Simulation summary

* outward diffusion of O at the Pd(111) surface, the most weakly bound atom of an adsorbed layer of 10.1 O atoms/nm² (6 per cell), with the others left on the surface, from its most stable site 2.15 to 4.3 Å deep to that up to 2.15 Å deep: BEEF-vdW + harmonic transition-state theory on rescaled rev-vdW-DF2 geometries and vibrations (remark: not checked against measurements; the saddle leads to a state with another adatom moved) log10 k (k in s⁻¹) at 200 °C 9.0, log10 k (k in s⁻¹) at 300 °C 9.8, log10 k (k in s⁻¹) at 400 °C 10.3
* amorphous GeSe2, reaction Se-Se + CH3OH → Se-OCH3 + H-Se of one molecule with one Se-Se bond, at one 2.35 Å bond picked as typical, with the attacked Se bonded to 1 Se and 1 Ge, and the leaving Se to 1 Se and 1 Ge at an angle of 100° to the bond: transition-state theory on r2SCAN+rVV10 (remark: not checked against measurements; a learned potential made the glass; may be several orders of magnitude too high; the highest of 2 saddles; no tunnelling or back reaction) base-10 logarithm of the unimolecular rate constant in s⁻¹ for reaction of the pre-reactive complex at 25 °C -27.7, log10 per-bond rate (s⁻¹, equilibrated with 1 bar of gas, 25 °C) -28.7
* B in-diffusion at Si/Ti-terminated Ti5Si3(0001), boron coverage 2.1 nm⁻², from the most favorable site on the surface to the most favorable one at most 2.15 Å beneath it: RPBE + harmonic transition-state theory on rescaled rev-vdW-DF2 geometries and vibrations (remark: not checked against measurements) log10 k (k in s⁻¹) at 200 °C 10.5, log10 k (k in s⁻¹) at 300 °C 10.9, log10 k (k in s⁻¹) at 400 °C 11.2
* inward diffusion of N at the stepped Ru(10-15) surface, the most weakly bound atom of an adsorbed layer of 9.9 N atoms/nm² (10 per cell), with the others left on the surface, from its most stable site on the surface to that up to 2.15 Å deep: r2SCAN+rVV10 + harmonic transition-state theory on rescaled rev-vdW-DF2 geometries and vibrations (remark: not checked against measurements; metastable, as a structure with two adatoms bonded lies lower; rough, as the saddle is mainly a motion of other atoms; the saddle leads to a state with another adatom moved) log10 k (k in s⁻¹) at 200 °C -3.7, log10 k (k in s⁻¹) at 300 °C -0.7, log10 k (k in s⁻¹) at 400 °C 1.3
* Nb2O5 with an amorphous structure, reaction Nb-O + HF → Nb-F + H-O of one molecule with one Nb-O bond, one representative site, d(Nb–O) = 1.83 Å, ∠Nb–O–Nb = 136°, attacked Nb bound to 5 O, leaving O to 2 Nb: transition-state theory on r2SCAN+rVV10 (remark: not checked against measurements; a learned potential made the glass; other bonds change too; the search is unsure in glasses with a metal; the attacked bond doesn't fully break; a higher saddle may lie on the way; no tunnelling or back reaction) base-10 logarithm of the unimolecular rate constant in s⁻¹ for reaction of the pre-reactive complex at 400 °C 5.7, log10 per-bond rate (s⁻¹, equilibrated with 1 bar of gas, 400 °C) 3.1, base-10 logarithm of the unimolecular rate constant in s⁻¹ for reaction of the pre-reactive complex at 900 °C 8.4, log10 per-bond rate (s⁻¹, equilibrated with 1 bar of gas, 900 °C) 4.2
* InGaZnO4 with an amorphous structure, reaction Zn-O + H2S → Zn-SH + H-O of one molecule with one Zn-O bond, at one 1.97 Å bond picked for a low transition state and for a low product, with the attacked Zn bonded to 4 O, and the leaving O to 2 Zn and 2 In at angles of 84°, 113° and 166° to the bond: transition-state theory on r2SCAN+rVV10 (remark: not checked against measurements; a learned potential made the glass; other bonds change too; the search is unsure in glasses with a metal; includes the molecule's move from another atom, where it may react more easily; the attacked bond doesn't fully break; no tunnelling or back reaction) base-10 logarithm of the unimolecular rate constant in s⁻¹ for reaction of the pre-reactive complex at 400 °C 11.9, base-10 logarithm of the unimolecular rate constant in s⁻¹ for reaction of the pre-reactive complex at 900 °C 12.3
* P migration (inward) at C54 TiSi2(111) (Si termination), Miller indices for a < b < c, phosphorus at 1.5 atoms/nm², surface-to-subsurface, from the lowest-energy surface site to the lowest-energy site 0–2.15 Å deep: RPBE + harmonic transition-state theory on rescaled rev-vdW-DF2 geometries and vibrations (remark: not checked against measurements; the clean surface is partly reconstructed; the saddle leads to a state with a displaced host atom) log10 k (k in s⁻¹) at 200 °C -17.9, log10 k (k in s⁻¹) at 300 °C -12.6, log10 k (k in s⁻¹) at 400 °C -8.9
* out-diffusion of N toward the Mo/Si-terminated t-MoSi2(110) surface, weakest-bound N_ads of 5 per cell (9.3 atoms nm⁻²), starting 2.15–4.3 Å below the surface and ending in the first 2.15 Å below it, both at minimum-energy sites, coadsorbates staying on the surface: BEEF-vdW + harmonic transition-state theory on rescaled rev-vdW-DF2 geometries and vibrations (remark: not checked against measurements; the layer reconstructs the surface, and other reconstructions may be lower) log10 k (k in s⁻¹) at 200 °C 5.0, log10 k (k in s⁻¹) at 300 °C 6.4, log10 k (k in s⁻¹) at 400 °C 7.4
* inward diffusion of H at the Si/Ti-terminated TiSi(210) surface, axes b < c < a, the most weakly bound atom of an adsorbed layer of 10.3 H atoms/nm² (10 per cell), with the others left on the surface, from its most stable site up to 2.15 Å deep to that 2.15 to 4.3 Å deep, no tunneling: RPBE + harmonic transition-state theory on rescaled rev-vdW-DF2 geometries and vibrations (remark: not checked against measurements; the saddle leads to a state with another adatom moved) log10 k (k in s⁻¹) at 200 °C 4.1, log10 k (k in s⁻¹) at 300 °C 5.7, log10 k (k in s⁻¹) at 400 °C 6.8
* hydrogenated amorphous silicon, with 10% H (modelled as H12Si108), reaction Si-H + H2S → Si-SH + H2 of one molecule with one Si-H bond, at one 1.49 Å bond picked for a low transition state, with the attacked Si bonded to 1 H and 3 Si, and the leaving H to 1 Si: transition-state theory on r2SCAN+rVV10 (remark: not checked against measurements; a learned potential made the glass; other bonds change too; may be several orders of magnitude too high; no tunnelling or back reaction) base-10 logarithm of the unimolecular rate constant in s⁻¹ for reaction of the pre-reactive complex at 25 °C -15.6
* Zn2SiO4 with an amorphous structure, reaction Zn-O + H2 → Zn-H + H-O of one molecule with one Zn-O bond, at one 3.4 Å bond chosen for a low-lying TS, where the attacked Zn has 3 O neighbors and the leaving O has 1 Si and 1 Zn, at 107° and 120° to the bond: transition-state theory on r2SCAN+rVV10 (remark: not checked against measurements; a learned potential made the glass; other bonds change too; the search is unsure in glasses with a metal; reducing the cations instead may be far more favourable; the attacked bond doesn't fully break; no tunnelling or back reaction) base-10 logarithm of the unimolecular rate constant in s⁻¹ for reaction of the pre-reactive complex at 400 °C 11.6, base-10 logarithm of the unimolecular rate constant in s⁻¹ for reaction of the pre-reactive complex at 900 °C 11.7
* H in-diffusion at Al/Ru-terminated RuAl(110), H coverage 1.3 atoms/nm², from the most stable surface site to the most stable subsurface site up to 2.15 Å deep, tunneling neglected: rev-vdW-DF2 + harmonic transition-state theory (remark: not checked against measurements) log10 k (k in s⁻¹) at 200 °C 1.7, log10 k (k in s⁻¹) at 300 °C 3.7, log10 k (k in s⁻¹) at 400 °C 5.2
* diffusion of subsurface B toward the stepped Rh(211) surface, B coverage 1.4 nm⁻², lowest-energy subsurface site (depth ≤ 2.15 Å) → lowest-energy adsorption site: r2SCAN+rVV10 + harmonic transition-state theory on rescaled rev-vdW-DF2 geometries and vibrations (remark: not checked against measurements; the slab may have a lower magnetic state) log10 k (k in s⁻¹) at 200 °C 7.2, log10 k (k in s⁻¹) at 300 °C 8.3, log10 k (k in s⁻¹) at 400 °C 9.1
* inward diffusion of B at the Al-terminated γ-TiAl(110) surface, indices of the four-atom cell, 1.5 B atoms/nm², from its most stable site on the surface to that up to 2.15 Å deep: BEEF-vdW + harmonic transition-state theory on rescaled rev-vdW-DF2 geometries and vibrations (remark: not checked against measurements) log10 k (k in s⁻¹) at 200 °C 1.2, log10 k (k in s⁻¹) at 300 °C 3.3, log10 k (k in s⁻¹) at 400 °C 4.7
* amorphous Si-O-C network in which 9% of the atoms are C and none are H (model stoichiometry Si42C10O64), reaction Si-O + HBr → Si-Br + H-O of one molecule with one Si-O bond, site selected for a low-energy activated complex, Si–O distance 1.65 Å, first shell of 3 O and 1 C for the attacked Si and 2 Si for the leaving O, Si–O–Si = 92°: transition-state theory on r2SCAN+rVV10 (remark: not checked against measurements; the glass is a bond-switching model; may be several orders of magnitude too high; the highest of 2 saddles; no tunnelling or back reaction) base-10 logarithm of the unimolecular rate constant in s⁻¹ for reaction of the pre-reactive complex at 25 °C 3.9, log10 per-bond rate (s⁻¹, equilibrated with 1 bar of gas, 25 °C) 3.9
* GeSe with an amorphous structure, reaction Ge-Se + H2O → Ge-OH + H-Se of one molecule with one Ge-Se bond, attack on the Ge of an GeSe3 unit at one 2.52 Å bond chosen for a low saddle point, leaving Se shared by 2 Ge with a bridging angle of 89°: transition-state theory on r2SCAN+rVV10 (remark: not checked against measurements; a learned potential made the glass; may be several orders of magnitude too high; the attacked bond doesn't fully break; a higher saddle may lie on the way; no tunnelling or back reaction) base-10 logarithm of the unimolecular rate constant in s⁻¹ for reaction of the pre-reactive complex at 25 °C -0.4, log10 per-bond rate (s⁻¹, equilibrated with 1 bar of gas, 25 °C) -1.7
* F penetration into Mo(100), adsorbed fluorine at 10.1 atoms per nm² (8 per cell), only the most loosely bound atom leaving the adlayer, from its most favorable surface site to its most favorable site at most 2.15 Å below the surface: rev-vdW-DF2 + harmonic transition-state theory (remark: not checked against measurements; a lower route may have been missed; the saddle leads to a state with another adatom moved) log10 k (k in s⁻¹) at 200 °C -34.0, log10 k (k in s⁻¹) at 300 °C -25.9, log10 k (k in s⁻¹) at 400 °C -20.2
* inward diffusion of N at the Si-terminated PtSi(011) surface, axes b < a < c, 1.3 N atoms/nm², from its most stable site up to 2.37 Å deep to that 2.37 to 4.73 Å deep: rev-vdW-DF2 + harmonic transition-state theory (remark: not checked against measurements; a whole plane shifted sideways, so it may depend on the slab's size) log10 k (k in s⁻¹) at 200 °C -0.1, log10 k (k in s⁻¹) at 300 °C 2.2, log10 k (k in s⁻¹) at 400 °C 3.8
* inward diffusion of F at the Al-terminated NiAl(100) surface, the most weakly bound atom of an adsorbed layer of 10.6 F atoms/nm² (7 per cell), with the others left on the surface, from its most stable site on the surface to that up to 2.15 Å deep: RPBE + harmonic transition-state theory on rescaled rev-vdW-DF2 geometries and vibrations (remark: not checked against measurements; metastable, as a structure with a displaced host atom lies lower; a lower minimum on the outer side makes the barrier from there higher; rough, as the saddle is mainly a motion of other atoms; the saddle leads to a state with a displaced host atom) log10 k (k in s⁻¹) at 200 °C -10.4, log10 k (k in s⁻¹) at 300 °C -6.5, log10 k (k in s⁻¹) at 400 °C -3.8
* ZrO2 with an amorphous structure, reaction Zr-O + HBr → Zr-Br + H-O of one molecule with one Zr-O bond, scission of a representative 2.18 Å bond, with 7 O around the attacked zirconium and 3 Zr around the leaving oxygen, whose other bonds lie 102° and 103° from it: transition-state theory on r2SCAN+rVV10 (remark: not checked against measurements; a learned potential made the glass; other bonds change too; the search is unsure in glasses with a metal; the attacked bond doesn't fully break; no tunnelling or back reaction) base-10 logarithm of the unimolecular rate constant in s⁻¹ for reaction of the pre-reactive complex at 400 °C 11.7, log10 per-bond rate (s⁻¹, equilibrated with 1 bar of gas, 400 °C) -27.8, base-10 logarithm of the unimolecular rate constant in s⁻¹ for reaction of the pre-reactive complex at 900 °C 12.1, log10 per-bond rate (s⁻¹, equilibrated with 1 bar of gas, 900 °C) -14.0
* inward diffusion of B at the Al/Rh-terminated RhAl(110) surface, 1.3 B atoms/nm², from its most stable site on the surface to that up to 2.15 Å deep: BEEF-vdW + harmonic transition-state theory on rescaled rev-vdW-DF2 geometries and vibrations (remark: not checked against measurements; run without spin, though it may be magnetic) log10 k (k in s⁻¹) at 200 °C 3.6, log10 k (k in s⁻¹) at 300 °C 5.2, log10 k (k in s⁻¹) at 400 °C 6.3
* H out-diffusion at the ferromagnetic Ni(111) surface, Γ_H = 10.5 nm⁻² (5 atoms per cell), only the most weakly bound adatom moves, most stable site 2.15–4.3 Å deep → most stable site 0–2.15 Å deep, over-the-barrier only (no tunneling): r2SCAN+rVV10 + harmonic transition-state theory on rescaled rev-vdW-DF2 geometries and vibrations (remark: not checked against measurements) log10 k (k in s⁻¹) at 200 °C 7.4, log10 k (k in s⁻¹) at 300 °C 8.4, log10 k (k in s⁻¹) at 400 °C 9.1
* Hf2Si2O5N2 with an amorphous structure, reaction Si-N + H2 → Si-H + H-N of one molecule with one Si-N bond, one reaction site chosen for its low-lying saddle point, scissile bond 1.71 Å, target Si with a first shell of 2 O and 2 N, leaving N with 1 Si and 3 Hf at 84°, 123° and 134° to the scissile bond: transition-state theory on r2SCAN+rVV10 (remark: not checked against measurements; a learned potential made the glass; other bonds change too; the search is unsure in glasses with a metal; rough, as the saddle's unstable mode wasn't resolved; the attacked bond doesn't fully break; a higher saddle may lie on the way; no tunnelling or back reaction) base-10 logarithm of the unimolecular rate constant in s⁻¹ for reaction of the pre-reactive complex at 400 °C 2.6, log10 per-bond rate (s⁻¹, equilibrated with 1 bar of gas, 400 °C) -4.6, base-10 logarithm of the unimolecular rate constant in s⁻¹ for reaction of the pre-reactive complex at 900 °C 6.7, log10 per-bond rate (s⁻¹, equilibrated with 1 bar of gas, 900 °C) 0.1
* diffusion of subsurface F toward the Ti(0001) surface, F coverage 1.9 nm⁻², lowest-energy subsurface site (depth ≤ 2.15 Å) → lowest-energy adsorption site: r2SCAN+rVV10 + harmonic transition-state theory on rescaled rev-vdW-DF2 geometries and vibrations (remark: not checked against measurements; magnetic, but relaxed without spin) log10 k (k in s⁻¹) at 200 °C 10.5, log10 k (k in s⁻¹) at 300 °C 10.9, log10 k (k in s⁻¹) at 400 °C 11.2